DFT results

At the optB88-vdW level, tetragonal Sn₈AuCuNi₂ (I4/mmm, #139) (remark: doubtful: it includes the strain energy of another functional's geometry) shows an energy of mixing from NiCuSn4 and NiAuSn4 in the P4/mmm structure of 2.991 meV/atom.